{"formula": "Ti2CO (1 1 0) surface", "sg": "I41/amd", "case": "4.5 Å film", "xc": "vdW-DF2", "density of states within about 0.2 eV of the Fermi level [states/eV per atom]": 0.686}
{"formula": "cobalt aluminide (CoAl)", "sg": "P3m1", "xc": "HSE03", "density of states within about 0.2 eV of the Fermi level [states/eV per atom]": 0.280, "spin polarisation near the Fermi level [%]": 7.33, "largest spin moment on one atom [μB]": 1.920}
{"formula": "intermetallic PtAu3 (11-20) surface", "sg": "P-6m2", "case": "7.0 Å film", "xc": "DFT (PBEsol)", "remark": "doubtful", "density of states within about 0.2 eV of the Fermi level [states/eV per atom]": 0.494}
{"formula": "TiMo2", "sg": "P-3m1", "case": "(10-11) surface, 8.9 Å film", "xc": "DFT (r2SCAN)", "density of states within about 0.2 eV of the Fermi level [states/eV per atom]": 1.174}